Computed values

Calculations on Mn2FeB2 [#65] with r²SCAN yield a net magnetic moment of 1.3 μB per atom.

Calculations on Cu2O [Pn-3m] (+3% biaxial strain in the (110) plane, other dimensions held) with PBE0 yield a calculated smallest direct gap of 2.623 eV. In the lab, unstrained Cu2O (Pn-3m) shows a band gap of 2.17 eV (0 K).

Calculations on MoPtNi2 [#139] with PET-OMat-S (machine-learned potential) yield a shear modulus (Hill average) of 88.92 GPa, a Young's modulus (Hill average) of 237.1 GPa, an elastic constant C11 of 330.1 GPa, an elastic constant C12 of 206.4 GPa, an elastic constant C13 of 193.7 GPa and an elastic constant C33 of 288.8 GPa.

Calculations on NaIn3P2Te2 [#115] ((001) biaxial strain, ε = -3%) with r²SCAN yield an energy relative to the unstrained cell of 11.69 meV/atom and a mean in-plane stress, positive in tension of -2.066 GPa.

With SOGGA, we obtain for RaPdBr6 [#166] (remark: without LO-TO splitting) a highest zone-center phonon frequency of 239 cm⁻¹.

Calculations on chalcopyrite ZnSnN2 ((001) biaxial strain, ε = -0.5%) with HSE06 yield a strain normal to the (001) plane of 0.575 %.

Calculations on Al5P4As [I-4] (at 2 GPa) with LDA yield a calculated band gap of 1.3 eV.

With r²SCAN+D4, we obtain for Cd2Zn2SeTe3 [#8] (remark: doubtful: it includes the strain energy of another functional's geometry) a formation energy of -0.6 eV per atom.

With EAM (force field), we obtain for TaW4 [#166] ((11-20) biaxial strain, ε = +1%) a volume of 16 Å³ per atom.

With r²SCAN, we obtain for ZnSiN2 [#160] (under an applied pressure of 6 GPa) a change in volume of -2.939 %.

Calculations on HfTi2Zn [#123] with HSE06 yield a transverse speed of sound in a polycrystal of 2.856 km/s and an elastic Debye temperature of 361.9 K.

With HSE06, we obtain for MoRhCu2 [#123] (remark: doubtful: it relaxed to a cell whose proportions differ from the given one's by over 8%) an elastic constant C44 of 49.78 GPa.

Calculations on wolframite-type GaTaO4 [P2/c] (+0.5% uniaxial strain along [100]) with MACE-MPA-0 (machine-learned potential) yield a volume of 11 Å³ per atom.

Calculations on AgGeSb [#186] with r²SCAN-L yield a calculated band gap of 0.0 eV.

Calculations on KAuI2 [C2/m] with r²SCAN yield a lowest optical phonon at the zone centre (negative if imaginary) of 44.89 cm⁻¹, a mean electronic relative permittivity of 3.402 and a long-wavelength refractive index (mean over directions) of 1.845.

With rSCAN, we obtain for PbSnSeTe [#12] a calculated band gap of 0.3 eV.